rutile tin(IV) oxide, C on the O site, total magnetic moment 0 μB for q = 0 and 1 μB for q = -1 | r²SCAN (remark: one charge is never the lowest (negative U); a lower electronic state was found; such barriers missed their lab check, and real ones can be far lower) | height of the crossing point above the initial-state minimum in the configuration coordinate diagram, electron capture at q = 0 0.01 eV | electron capture barrier from Marcus theory (initial charge state 0) 0.01 eV | classical hole trapping barrier from configuration-coordinate potential energy curves, defect charge -1 before capture 0.09 eV | Marcus barrier height for hole trapping at the defect with charge -1 0.08 eV